Computed values

We ran ωB97M-V/SMD//B3LYP-D4 on the aqueous cleavage of the Ge-Si bond of GeH2(SiH3)-SiH3 (a cluster model of SiGe) by HF with acetic acid (3 further explicit waters, etchant at 1 mol/L, its parts already together, direct path with no adduct) (remark: this method missed its lab check) and found that its G_rel of the reactant complex (RC) at 25 °C, with the infinitely separated reactants set to zero is 26.5 kJ/mol, its relative Gibbs energy of the TS at 25 °C (Ge-F formation, Ge-Si cleavage and 4 H transfers, separated reactants = 0) is 167.1 kJ/mol and its free energy of the product complex with respect to the isolated reactants at 25 °C is 12.0 kJ/mol. When ytterbium-doped tetragonal HfO₂ (space group P42/nmc) with Yb on 18.8% of its cation sites and compensating vacancies on 4.69% of its O sites (cell and ions relaxed to zero stress, single Hf₂₆Yb₆O₆₁ SQS cell) is calculated with r2SCAN (remark: not checked against measurements; the tetragonal cell is distorted, and is tetragonal only on average; nearer to cubic than to tetragonal), the average ion-clamped dielectric constant ε∞ is 4.57. We ran B3LYP-D4/C-PCM with no outer waters on [RuF₃(OH)₃]2− in water (octahedrally coordinated, triplet spin state) and found that its minimum bond length r_min(Ru–F) is 1.970 angstrom, its length of the longest ruthenium–fluorine bond is 2.030 angstrom, its shortest Ru–OH bond length is 1.938 angstrom and its greatest ruthenium–oxygen distance to coordinated OH⁻ is 1.964 angstrom. When interstitial As in 1T-HfS2 (P-3m1) is calculated with r2SCAN+rVV10 with HSE06 band edges (remark: a lower state may be missing; the guest may have taken a host atom's site; not converged with the cell's size; a charge may not be stable), the trap level Et − Ev (+/3+) is 1.44 eV and the trap depth Ec − Et (+/3+) is 0.42 eV. When a free-standing 0.39 nm thick (100) film of cubic Pt (Fm-3m) (2 atomic layers thick, [001] transport direction, T = 300 K) is calculated with RPBE on rescaled PBEsol geometries (remark: not checked against measurements), the width-normalised ballistic conductance for a chemical potential shift of -0.2 eV is 6.25 G₀/nm, the width-normalised ballistic conductance for a chemical potential shift of -0.1 eV is 6.52 G₀/nm, the width-normalised ballistic conductance for a chemical potential shift of +0.1 eV is 8.79 G₀/nm and the width-normalised ballistic conductance for a chemical potential shift of +0.2 eV is 8.00 G₀/nm. When the Ge-adatom defect on free-standing monolayer GeSe in the puckered phase is calculated with dielectric-dependent range-separated hybrid r2SCAN (remark: such values missed their lab check), the trap level Et − Ev (+/2+) is 0.39 eV, the trap depth Ec − Et (+/2+) is 2.27 eV and the defect level ε(+2/+1) with respect to the vacuum level is -5.13 eV. When perovskite BaTiO3 ((111) film at +2% biaxial strain, space group Cm) is calculated with PBEsol (remark: not checked against measurements), the lowest zone-center optical phonon frequency of the 20-atom cell without LO-TO splitting is 89 1/cm and the highest Γ-point optical phonon frequency (20-atom cell, without LO-TO splitting) is 758 1/cm. We ran CCSD(T)//ωB97X-D3(BJ) on the gas-phase dissociation CH3CF=CH2 → CH2=CF + CH3 (parent molecule: 2-fluoropropene) (remark: not checked against measurements) and found that its BDE at 0 K is 4.52 eV. We ran transition-state theory on optB88-vdW//r2SCAN+rVV10 on the reaction MoO2Cl2 → MoO2Cl* + Cl* at a full inhibitor layer of pyridine (bound by pyridine → C5H4N* + ½ H2; 4.7 per nm²), less one molecule per cell, on Cu(111) (clean surface) (1.48 nm² supercell, gas pressure 10 Pa) (remark: not checked against measurements; the inhibitors move aside, over an unknown barrier; the product can fall back, so it assumes a further step that takes 1 s; with estimated vibrations) and found that its log10 of the site-normalized net reaction rate in s⁻¹ at 250 °C, with competing channels neglected is 1.4, its log10 of the site-normalized net reaction rate in s⁻¹ at 400 °C, with competing channels neglected is -1.8 and its log10 of the site-normalized net reaction rate in s⁻¹ at 550 °C, with competing channels neglected is -3.7. We ran rev-vdW-DF2 on the reaction CCHCHCC* → CCHCHC* + C* on Rh(211) (remark: not checked against measurements) and found that its reaction energy relative to isolated adsorbed species, without coadsorbate interactions is -0.30 eV. When the reaction Ru(cymene)(chd)* → Ru(cyclo[C(CH(CH3)2)CHCHC(CH2)CHCH])(chd)* + H* on Ru(0001) (chd: 1,3-cyclohexadiene, cymene: p-cymene) is calculated with harmonic transition-state theory on rev-vdW-DF2 (remark: this method missed its lab check on barriers), the 200 °C forward rate constant, log10(k/s⁻¹) is 10.5, the 300 °C forward rate constant, log10(k/s⁻¹) is 11.0, the 400 °C forward rate constant, log10(k/s⁻¹) is 11.3, the log10 of the reverse reaction rate per site in s⁻¹ at unit coverages and 300 °C is -14.5 and the log10 γ at 300 °C, γ = reaction probability per gas-surface collision is 0.0. We ran HSE06 on a nearest-neighbor Fᵢ–Fᵢ pair in α-quartz SiO₂ (P3₂21) (charge -1, spin 1/2, about C1 symmetry, nucleus: Si with 4 O at 1.60 to 1.63 Å, 3.44 Å from the atom with the most spin) (remark: this charge is never the stable one; HSE06, which gave the structure, may spread the hole too far; the isotropic part lacks core polarization) and found that its ²⁹Si HFC Axx (principal value of smallest magnitude) is 12.3 MHz, its ²⁹Si hyperfine parameter A2 (principal values ordered by magnitude) is 14.5 MHz and its largest-magnitude principal component of A(²⁹Si) is 15.5 MHz.